Simulation summary

crystal; system; functional; remark; result
gaseous n-C3F7; name: heptafluoropropyl radical; B2GP-PLYP-D3(BJ)//ωB97X-D3(BJ); not checked against measurements; "vertical ionization energy 10.44 eV; vertical electron affinity 0.90 eV; anion vertical detachment energy 2.95 eV"
β-Ga2O3 (space group C2/m) doped with 3.2×10²¹ cm⁻³ Sn (8.33% substitution on the Ga sublattice); ordered array of neutral impurities, 6 nearest-neighbor O, pure host's r2SCAN lattice, local symmetry C_s, spin-orbit coupling neglected; r²SCAN; the same calculation in HSE06 missed its lab check; "rise of the absorption edge (undoped host with as many electrons in rigid bands) 1.910 eV; optical effective mass (undoped host with as many electrons in rigid bands) 0.593 m_e; unscreened plasma energy (undoped host with as many electrons in rigid bands) 2.72 eV"
GaN (wurtzite), Gd content 16.7% of cation sites; (0001) film, 0% biaxial strain, one Ga40Gd8N48 SQS, lowest-barrier unconstrained switching path found, 48 f.u.; r2SCAN+rVV10; not checked against measurements; switching barrier 93.7 meV per formula unit
hydroxylated MgO(111), with 13.1 bridging OH per nm²; "C atom (in C2F3O2; bonded to 3 F and C) of the adsorbed product of the step OH* + CF3COOH → O2CCF3* + H2O, coverage 1.09 per nm²"; PBEsol ΔSCF on r2SCAN+rVV10 geometries; "not checked against measurements; the product may have lower forms; less sure, as electrons probably drifted into a level that the hole pulls down"; core-level C 1s binding-energy shift (relative to C bonded to 3 F and C in gaseous CF3COOH) -3.16 eV
clean Si(001)-(2×1) under +1.5% biaxial strain; "reaction Ge (second layer) + Si (top layer) → Ge (top layer) + Si (second layer) (direct exchange between the top two layers; the two bonded atoms swap places directly, with no adatom or vacancy to help), 2.44 nm² slab cell"; RPBE//r2SCAN+rVV10; "not checked against measurements; a bare dimer is flat rather than buckled in some state; on this stretched face a flat dimer may be lower"; reaction energy -0.37 eV
restructured amorphous SiO2 surface bearing OH groups following uptake of 0.7 HF per nm²; lateral cell area of 1.45 nm²; r2SCAN+rVV10; "a rebuilt layer, which a real surface needn't reach; one patch of a glass that a learned potential made"; "mean Bader charge before the modification (surface O bonded to 1 H of the added atoms) -1.69 e; mean Bader charge after the modification (surface O bonded to 1 H of the added atoms) -1.46 e; mean length of the intact back bonds to Si before the modification (surface O bonded to 1 H of the added atoms) 1.637 Å; mean length of the intact back bonds to Si after the modification (surface O bonded to 1 H of the added atoms) 1.628 Å"
Si substituting for Al at the coincidence interface of NiAl(110) with bcc Ta(110); one solute atom per 0.70 nm², matched at 2:3 surface cells, rotated by 0°, Ta strained by 0.1% and 0.1%; RPBE; "the same calculation in r2SCAN missed its lab check; an idealized interface, with no sites tried inside the Ta; the conductor would break within itself first"; Rice-Wang change in the work of separation per solute atom (negative if embrittling) (solute on the NiAl fracture surface) 0.02 eV
Se divacancy (both sites in one atomic plane) in a puckered GeSe monolayer in vacuum; -; HSE06; -; "most stable charge with Fermi level in mid gap 0.00 e; highest stable charge 1 e; lowest stable charge -2 e"